Q: What does r2SCAN+rVV10 give for amorphous AsSbTe (atomic ratio As:Sb:Te = 20:38:42) (remark: a learned potential made the glass)?
A: The gravimetric density is 5.784 g/cm³, the modulus of elasticity is 22.680 GPa, the average coordination number Z is 2.737, the average distance between bonded atoms is 2.804 angstrom and the ΔE_form is 0.052 eV atom⁻¹.

Task: estimate the r2SCAN+rVV10 result for amorphous Hf–Ta–La–O (24.4 at.% Hf, 6.5 at.% Ta, 1.6 at.% La and 67.5 at.% O) (remark: a learned potential made the glass).
Answer: specific mass 9.00 g/cm³

Q: What does r2SCAN+rVV10 give for amorphous Ta–Nb–Zr–Ga–O (17.6 at.% Ta, 6.5 at.% Nb, 3 at.% Zr, 2.7 at.% Ga and 70.2 at.% O) (remark: a learned potential made the glass)?
A: The gravimetric density is 6.374 g/cm³, the modulus of elasticity is 87.520 GPa, the mean coordination of the cations is 5.590, the average distance between bonded atoms is 1.977 angstrom and the ΔE_form is -2.963 eV atom⁻¹.

Q: What does DFT (r2SCAN) give for amorphous ZrAlNi (atomic ratio Zr:Al:Ni = 60:23:17) (remark: a learned potential made the glass)?
A: The gravimetric density is 6.108 g/cm³, the average coordination number Z is 12.123, the average distance between bonded atoms is 3.006 angstrom and the ΔE_form is -0.265 eV atom⁻¹.

Task: estimate the r2SCAN+rVV10 result for amorphous Nb–Ta–Ti–O (12.8 at.% Nb, 8.9 at.% Ta, 8 at.% Ti and 70.3 at.% O) (remark: a learned potential made the glass).
Answer: specific mass 5.18 g/cm³

Q: What does DFT (r2SCAN) give for amorphous NiFeB (atomic ratio Ni:Fe:B = 45:31:24) (remark: a learned potential made the glass)?
A: The gravimetric density is 7.827 g/cm³, the average coordination number Z is 11.95, the average distance between bonded atoms is 2.399 angstrom and the ΔE_form is -0.048 eV atom⁻¹.

Task: estimate the r2SCAN+rVV10 result for amorphous Hf85Al15 oxynitride with 35% N (remark: a learned potential made the glass).
Answer: gravimetric density 9.166 g/cm³, modulus of elasticity 165.968 GPa, mean coordination of the cations 5.793, average distance between bonded atoms 2.096 angstrom and ΔE_form -2.913 eV atom⁻¹

Q: What does r2SCAN+rVV10 give for amorphous GeTeSe (atomic ratio Ge:Te:Se = 48:12:40) (remark: a learned potential made the glass)?
A: The specific mass is 4.89 g/cm³.

Task: estimate the r2SCAN+rVV10 result for amorphous Hf–Sr–O–N (24.7 at.% Hf, 17.9 at.% Sr, 37.3 at.% O and 20.1 at.% N) (remark: a learned potential made the glass).
Answer: specific mass 7.28 g/cm³

Task: estimate the DFT (r2SCAN) result for amorphous FeTaC (atomic ratio Fe:Ta:C = 71:20:9) (remark: a learned potential made the glass).
Answer: specific mass 10.2 g/cm³

Q: What does r2SCAN+rVV10 give for amorphous Hf50Lu38Al12 oxynitride with 50% N (remark: a learned potential made the glass)?
A: The specific mass is 9.20 g/cm³.

Q: What does r2SCAN+rVV10 give for amorphous GeSbTe (atomic ratio Ge:Sb:Te = 39:28:33) (remark: a learned potential made the glass)?
A: The gravimetric density is 5.697 g/cm³, the modulus of elasticity is 33.430 GPa, the average coordination number Z is 3.163, the average distance between bonded atoms is 2.720 angstrom and the ΔE_form is 0.096 eV atom⁻¹.

Q: What does r2SCAN+rVV10 give for amorphous As27Si23Se50 (remark: a learned potential made the glass)?
A: The gravimetric density is 3.738 g/cm³, the modulus of elasticity is 15.227 GPa, the average coordination number Z is 2.731, the average distance between bonded atoms is 2.357 angstrom and the ΔE_form is -0.231 eV atom⁻¹.

Q: What does r2SCAN+rVV10 give for amorphous In–Zn–Ga–Si–O (26.6 at.% In, 7.4 at.% Zn, 4.5 at.% Ga, 2.5 at.% Si and 59 at.% O) (remark: a learned potential made the glass)?
A: The specific mass is 6.35 g/cm³.

Q: What does r2SCAN+rVV10 give for amorphous Al95Sr5 oxide (remark: a learned potential made the glass)?
A: The specific mass is 3.32 g/cm³.

Task: estimate the r2SCAN+rVV10 result for amorphous Hf–Al–Ti–O (20.8 at.% Hf, 12 at.% Al, 2.5 at.% Ti and 64.7 at.% O) (remark: a learned potential made the glass).
Answer: gravimetric density 7.350 g/cm³, modulus of elasticity 146.839 GPa, mean coordination of the cations 5.759, average distance between bonded atoms 2.018 angstrom and ΔE_form -3.534 eV atom⁻¹